First-principles data

1. hydroxylated (101) face of α-cristobalite SiO₂ with 4.9 OH nm⁻² present as single silanols, band of the bend of OH bonded to Si (the 2nd highest in wavenumber of 3 such; 2 modes per cell) at the reacting site after the step Si-O-H* + HfCl4 → Si-O-HfCl3* + HCl (earlier: SiCl4 binds at O-H and loses Cl as HCl, then H2O replaces the grafted group's Cl with OH, releasing HCl (three times)), cell area 1.6 nm²: GGA-PBEsol (remark: not checked against measurements; the product may have lower forms; rough, from few k-points) total in-plane IR intensity per cell (both components added) 360 km/mol